Calculated properties

Within r2SCAN, PtNiSi (#129) is found to have a resistivity times mean free path, ρλ (along c) of 35.71 10⁻¹⁶ Ω m². Within PBEsol, Nb<sub>3</sub>Rh<sub>2</sub>Pt (#123) is found to have a resistivity times mean free path, ρλ (along c) of 7.632 10⁻¹⁶ Ω m², a Poisson's ratio (Hill average) of 0.327, a longitudinal speed of sound in a polycrystal of 5.576 km/s, a transverse speed of sound in a polycrystal of 2.826 km/s and an elastic Debye temperature of 378.4 K. Nb<sub>2</sub>PtPd (#123) was studied in r2SCAN, where its resistivity times mean free path, ρλ (along c) equals 8.253 10⁻¹⁶ Ω m². Within PBEsol, CdTi (#187) (remark: doubtful: two programs disagree under PBEsol) is found to have a resistivity times mean free path, ρλ (along c) of 162.7 10⁻¹⁶ Ω m². MgZr<sub>2</sub>C (#166) was studied in r2SCAN, where its resistivity times mean free path, ρλ (along c) equals 41.74 10⁻¹⁶ Ω m². Sc<sub>2</sub>Ag<sub>2</sub>C (#166) was studied in r2SCAN, where its resistivity times mean free path, ρλ (along c) equals 41.64 10⁻¹⁶ Ω m². Within PBEsol, Ti4CuAg (P4/mmm) is found to have a resistivity times mean free path, ρλ (along c) of 19.95 10⁻¹⁶ Ω m². ScNb<sub>2</sub>Ru<sub>3</sub> (#123) was studied in PBEsol, where its resistivity times mean free path, ρλ (along c) equals 29.28 10⁻¹⁶ Ω m², its Poisson's ratio (Hill average) equals 0.346, its longitudinal speed of sound in a polycrystal equals 5.746 km/s, its transverse speed of sound in a polycrystal equals 2.790 km/s and its elastic Debye temperature equals 373.5 K. Within r2SCAN, BaCu2P2 (I4/mmm) is found to have a resistivity times mean free path, ρλ (along c) of 21.62 10⁻¹⁶ Ω m². BaAg<sub>2</sub>PtSi (#107) was studied in PBEsol, where its resistivity times mean free path, ρλ (along c) equals 14.84 10⁻¹⁶ Ω m². BaZrIr (#129) was studied in PBEsol, where its resistivity times mean free path, ρλ (along c) equals 17.09 10⁻¹⁶ Ω m², its Poisson's ratio (Hill average) equals 0.337, its longitudinal speed of sound in a polycrystal equals 2.949 km/s, its transverse speed of sound in a polycrystal equals 1.464 km/s and its elastic Debye temperature equals 163.3 K. Zr2O (P42/mnm) was studied in PBEsol, where its resistivity times mean free path, ρλ (along c) equals 13.28 10⁻¹⁶ Ω m². Within r2SCAN, Ir<sub>5</sub>In (#189) (with the lattice vectors of Pt<sub>5</sub>In) is found to have a resistivity times mean free path, ρλ (along c) of 8.372 10⁻¹⁶ Ω m². MgPt2Zn (P4/mmm) was studied in r2SCAN, where its resistivity times mean free path, ρλ (along c) equals 9.801 10⁻¹⁶ Ω m². Within r2SCAN, α-Zr (P63/mmc) is found to have a resistivity times mean free path, ρλ (along c) of 11.81 10⁻¹⁶ Ω m². Sc4AgZn (P4/mmm) was studied in r2SCAN, where its resistivity times mean free path, ρλ (along c) equals 17.92 10⁻¹⁶ Ω m². CaMgLaAg (#99) was studied in r2SCAN, where its resistivity times mean free path, ρλ (along c) equals 38.50 10⁻¹⁶ Ω m². YAgSn (#187) was studied in r2SCAN, where its resistivity times mean free path, ρλ (along c) equals 127.9 10⁻¹⁶ Ω m². CaTaGe (P4/nmm) was studied in r2SCAN, where its resistivity times mean free path, ρλ (along c) equals 54.51 10⁻¹⁶ Ω m². Within r2SCAN, Ir<sub>2</sub>ZnGe (#123) is found to have a resistivity times mean free path, ρλ (along c) of 24.32 10⁻¹⁶ Ω m². Within r2SCAN, α-ThSi2-type lanthanum disilicide is found to have a resistivity times mean free path, ρλ (along c) of 16.15 10⁻¹⁶ Ω m². Within PBEsol, Sc<sub>3</sub>Ru<sub>2</sub>Cu (#123) (with the lattice vectors of Ti<sub>3</sub>Ru<sub>2</sub>Cu) is found to have a resistivity times mean free path, ρλ (along c) of 7.946 10⁻¹⁶ Ω m². WN (P-62m) (on the lattice of TaN) was studied in PBEsol, where its resistivity times mean free path, ρλ (along c) equals 7.161 10⁻¹⁶ Ω m². Within PBEsol, Ca<sub>2</sub>NiAuN (#123) is found to have a resistivity times mean free path, ρλ (along c) of 13.69 10⁻¹⁶ Ω m², a Poisson's ratio (Hill average) of 0.273, a longitudinal speed of sound in a polycrystal of 4.715 km/s, a transverse speed of sound in a polycrystal of 2.636 km/s and an elastic Debye temperature of 336.8 K.